Mg₂GaIn₃O₈ (R3m, No. 160) by MACE-MPA-0 (machine-learned potential) => C44 55.70 GPa, highest Γ-point phonon frequency of the simulation cell 602.9 cm^-1, ν (Hill average) 0.301, vL (polycrystal) 6.174 km/s, shear sound speed (polycrystalline) 3.295 km/s, elastic-constant Debye temperature TD 472.9 K
Ra2TeH2 (I4/mmm) by r2SCAN => C44 15.67 GPa, ν (Hill average) 0.267, vL (polycrystal) 2.815 km/s, shear sound speed (polycrystalline) 1.588 km/s, elastic-constant Debye temperature TD 170.1 K
LaScNi₂Sn₂ (P3̄m1, No. 164) by MACE-MPA-0 (machine-learned potential) => C44 39.40 GPa, ν (Hill average) 0.286
NiAu2Sb6 (P-31m) by PET-OMat-S (machine-learned potential) => C44 38.83 GPa, ν (Hill average) 0.331, vL (polycrystal) 3.557 km/s, shear sound speed (polycrystalline) 1.788 km/s, elastic-constant Debye temperature TD 203.6 K
CoPt4Ni4 (I4/mmm) by MACE-MPA-0 (machine-learned potential) => C44 104.0 GPa, ν (Hill average) 0.342, vL (polycrystal) 4.628 km/s, shear sound speed (polycrystalline) 2.269 km/s, elastic-constant Debye temperature TD 320.2 K
TiTa₂Ru₆Al₃ (P3̄m1, No. 164) by PET-OMat-S (machine-learned potential) => C44 107.7 GPa, ν (Hill average) 0.291
Ba₂Au₆ZnGa (R3̄m, No. 166) by PET-MAD-S 1.6 (machine-learned potential) => C44 20.66 GPa, ν (Hill average) 0.377, vL (polycrystal) 2.988 km/s, shear sound speed (polycrystalline) 1.328 km/s, elastic-constant Debye temperature TD 154.2 K
K₂TeI₄ (I4/mmm, No. 139) by HSE06 => C44 2.01 GPa, ν (Hill average) 0.297, vL (polycrystal) 1.871 km/s, shear sound speed (polycrystalline) 1.005 km/s, elastic-constant Debye temperature TD 92.92 K
Hg₂SSe (I4̄2d, No. 122) by PBEsol => C44 23.20 GPa, ν (Hill average) 0.376, vL (polycrystal) 3.110 km/s, shear sound speed (polycrystalline) 1.386 km/s, elastic-constant Debye temperature TD 154.8 K
MgTiNi2Bi2 (I-42d) by PET-OMat-S (machine-learned potential) => C44 45.56 GPa, highest Γ-point phonon frequency of the simulation cell 242.3 cm^-1, ν (Hill average) 0.271, vL (polycrystal) 4.147 km/s, shear sound speed (polycrystalline) 2.326 km/s, elastic-constant Debye temperature TD 286.8 K
LiTaO₂ (P6₃/mmc, No. 194) by SevenNet-0 (machine-learned potential) => C44 41.91 GPa, ν (Hill average) 0.345, vL (polycrystal) 5.042 km/s, shear sound speed (polycrystalline) 2.454 km/s, elastic-constant Debye temperature TD 384.1 K
Rb₂K₂BeAs₂ (R3̄m, No. 166) by PET-OMAD-S (machine-learned potential) => C44 2.60 GPa, ν (Hill average) 0.341, vL (polycrystal) 2.893 km/s, shear sound speed (polycrystalline) 1.420 km/s, elastic-constant Debye temperature TD 144.4 K
YRh₂PdGa₄ (R3̄m, No. 166) by PET-MAD-S 1.6 (machine-learned potential) => C44 51.26 GPa, ν (Hill average) 0.325, vL (polycrystal) 4.472 km/s, shear sound speed (polycrystalline) 2.280 km/s, elastic-constant Debye temperature TD 299.1 K
Cu₅Al₄ (I4/mmm, No. 139) by EAM (force field) => C44 105.7 GPa, ν (Hill average) 0.329, vL (polycrystal) 6.405 km/s, shear sound speed (polycrystalline) 3.232 km/s, elastic-constant Debye temperature TD 463.3 K
HfZrN₂O (I4mm, No. 107) by MACE-MPA-0 (machine-learned potential) => C44 17.16 GPa, ν (Hill average) 0.390, vL (polycrystal) 5.371 km/s, shear sound speed (polycrystalline) 2.284 km/s, elastic-constant Debye temperature TD 294.2 K
chalcopyrite CuBSe2 (I-42d) by r2SCAN => C44 69.25 GPa, ν (Hill average) 0.266, vL (polycrystal) 5.465 km/s, shear sound speed (polycrystalline) 3.088 km/s, elastic-constant Debye temperature TD 398.4 K